Within HSE06, N_O near the interface of the SiO2-capped polar faces of Al0.25Ga0.75N (a-SiO2/Al0.25Ga0.75N(000-1) N-face, interface 2, 1.2 Å into the a-SiO2, site bonded to 2 Si) (remark: one site in one model; one charge is only metastable; includes a wider rearrangement of the stack; not converged with the cell's size; this method missed its lab check) is found to have an ε(+3/+2) − E_VBM, Al0.25Ga0.75N of -0.57 eV, an E_CBM(Al0.25Ga0.75N) − ε(+3/+2) of 4.29 eV, a (+3/+2) charge transition level above the VBM of amorphous SiO2 of 0.29 eV and an E_C − E_t (+3/+2, a-SiO2) of 7.18 eV.

an Al vacancy near the interface of Al2O3 on Al0.25Ga0.75N(0001) (6.0 Å into the Al0.25Ga0.75N from interface 1, the Ga face, (0001), of Al0.25Ga0.75N against Al2O3, at a site bonded to 4 N) was studied in HSE06 (remark: one site in one model; a metastable level; the defect moves or rebonds away from this site; this method missed its lab check), where its ε(+3/+2) − E_VBM, Al0.25Ga0.75N equals 1.13 eV, its E_CBM(Al0.25Ga0.75N) − ε(+3/+2) equals 2.59 eV, its (+3/+2) charge transition level above the VBM of amorphous Al2O3 equals 1.33 eV and its E_C − E_t (+3/+2, a-Al2O3) equals 4.11 eV.